DFT results

DFT (r2SCAN) gives Ba- and Mo-codoped o-HfO2 (Pca2₁), Ba at 6.25% and Mo at 6.25% of the cation sublattice (stress-free, one quasi-random Hf28Ba2Mo2O64 cell, uniform polarization reversal with the polar and spacer layers swapping roles) (remark: the same calculation in r2SCAN+rVV10 missed its lab check; real films switch at far lower fields) an intrinsic coercive field from max. dE/dP along the path, forward switching of 3.4 MV/cm and a theoretical intrinsic coercivity from the steepest slope of the polarization-reversal path, backward of 6.5 MV/cm. DFT (PBEsol) predicts that Sr- and Mo-codoped o-HfO2 (Pca2₁), Sr at 3.12% and Mo at 3.12% of the cation sublattice (stress-free, one quasi-random Hf30SrMoO64 cell, uniform polarization reversal with oxygen crossing the cation planes, through Pbcm) (remark: the same calculation in r2SCAN+rVV10 missed its lab check; real films switch at far lower fields) has an intrinsic coercive field from max. dE/dP along the path, forward switching of 18.3 MV/cm and a theoretical intrinsic coercivity from the steepest slope of the polarization-reversal path, backward of 20.0 MV/cm. DFT (r2SCAN) predicts that Sc- and Mo-codoped o-HfO2 (Pca2₁), Sc at 6.25% and Mo at 3.12% of the cation sublattice (stress-free, one quasi-random Hf29Sc2MoO64 cell, uniform polarization reversal with oxygen crossing the cation planes, through Pbcm) (remark: the same calculation in r2SCAN+rVV10 missed its lab check; real films switch at far lower fields) has an intrinsic coercive field from max. dE/dP along the path, forward switching of 18.4 MV/cm and a theoretical intrinsic coercivity from the steepest slope of the polarization-reversal path, backward of 18.3 MV/cm. DFT-LDA predicts that polar orthorhombic (Pca21) ZrO2 with uncompensated vacancies on 3.12% of the O sites ((111) film at 0% biaxial strain, Zr32O62 cell, uniform polarization reversal with oxygen crossing the cation planes, through Pbcm) (remark: the same calculation in r2SCAN+rVV10 missed its lab check; real films switch at far lower fields) has an intrinsic coercive field from max. dE/dP along the path, forward switching of 13.4 MV/cm and a theoretical intrinsic coercivity from the steepest slope of the polarization-reversal path, backward of 13.3 MV/cm. r²SCAN+rVV10 gives Ba- and W-codoped o-HfO2 (Pca2₁), Ba at 6.25% and W at 6.25% of the cation sublattice (stress-free, one quasi-random Hf28Ba2W2O64 cell, uniform polarization reversal through the tetragonal structure) (remark: this method missed its lab check; real films switch at far lower fields) an intrinsic coercive field from max. dE/dP along the path, forward switching of 6.1 MV/cm and a theoretical intrinsic coercivity from the steepest slope of the polarization-reversal path, backward of 6.6 MV/cm. DFT (PBEsol) gives polar orthorhombic (Pca21) HfO2 with Y on 12.5% of the cation sites and compensating vacancies on 3.12% of the O sites, with the dopants filling adjacent cation planes in turn, normal to the polar phase's c axis (stress-free, Hf28Y4O62 cell, uniform polarization reversal through the tetragonal structure) (remark: the same calculation in r2SCAN+rVV10 missed its lab check; a more distorted form of the stress-free polar phase is lower; real films switch at far lower fields) an intrinsic coercive field from max. dE/dP along the path, forward switching of 10.2 MV/cm and a theoretical intrinsic coercivity from the steepest slope of the polarization-reversal path, backward of 6.4 MV/cm. DFT (r2SCAN) gives Ba- and Nb-codoped o-ZrO2 (Pca2₁), Ba at 3.12% and Nb at 6.25% of the cation sublattice (stress-free, one quasi-random Zr29Nb2BaO64 cell, uniform polarization reversal through the tetragonal structure) (remark: the same calculation in r2SCAN+rVV10 missed its lab check; real films switch at far lower fields) an intrinsic coercive field from max. dE/dP along the path, forward switching of 9.4 MV/cm and a theoretical intrinsic coercivity from the steepest slope of the polarization-reversal path, backward of 8.0 MV/cm. DFT (r2SCAN) predicts that wurtzite GaN with Ca on 16.7% of the cation sites and Zr on 16.7% of the cation sites ((0001) film at -2% biaxial strain, one quasi-random Ga32Ca8Zr8N48 cell, uniform polarization reversal through the layered hexagonal structure) (remark: the same calculation in r2SCAN+rVV10 missed its lab check; real films switch at far lower fields) has an intrinsic coercive field from max. dE/dP along the path, forward switching of 31.4 MV/cm and a theoretical intrinsic coercivity from the steepest slope of the polarization-reversal path, backward of 36.0 MV/cm. DFT (r2SCAN) gives polar orthorhombic (Pca21) ZrO2 with Mg on 6.25% of the cation sites and compensating vacancies on 3.12% of the O sites ((001) film at +2% biaxial strain, one quasi-random Zr30Mg2O62 cell, uniform polarization reversal through the tetragonal structure) (remark: the same calculation in r2SCAN+rVV10 missed its lab check; the tetragonal structure is distorted; real films switch at far lower fields) an intrinsic coercive field from max. dE/dP along the path, forward switching of 7.7 MV/cm and a theoretical intrinsic coercivity from the steepest slope of the polarization-reversal path, backward of 6.3 MV/cm. DFT (r2SCAN) predicts that lithium- and titanium-codoped wurtzite GaN, with 12.5% and 25% of cation sites occupied, respectively (stress-free, one quasi-random Ga30Ti12Li6N48 cell, uniform polarization reversal through the layered hexagonal structure) (remark: the same calculation in r2SCAN+rVV10 missed its lab check; real films switch at far lower fields) has an intrinsic coercive field from max. dE/dP along the path, forward switching of 17.0 MV/cm and a theoretical intrinsic coercivity from the steepest slope of the polarization-reversal path, backward of 19.4 MV/cm. r²SCAN+rVV10 predicts that polar orthorhombic (Pca21) Hf0.5Zr0.5O2 with Ba on 6.25% of the cation sites and compensating vacancies on 3.12% of the O sites ((111) film at 0% biaxial strain, one quasi-random Hf15Zr15Ba2O62 cell, uniform polarization reversal with oxygen crossing the cation planes, through Pbcm) (remark: this method missed its lab check; real films switch at far lower fields) has an intrinsic coercive field from max. dE/dP along the path, forward switching of 17.7 MV/cm and a theoretical intrinsic coercivity from the steepest slope of the polarization-reversal path, backward of 16.1 MV/cm. DFT-LDA gives calcium- and zirconium-codoped wurtzite GaN, with 8.33% and 8.33% of cation sites occupied, respectively ((0001) film at 0% biaxial strain, one quasi-random Ga40Ca4Zr4N48 cell, uniform polarization reversal through the layered hexagonal structure) (remark: the same calculation in r2SCAN+rVV10 missed its lab check; real films switch at far lower fields) an intrinsic coercive field from max. dE/dP along the path, forward switching of 34.7 MV/cm and a theoretical intrinsic coercivity from the steepest slope of the polarization-reversal path, backward of 33.7 MV/cm.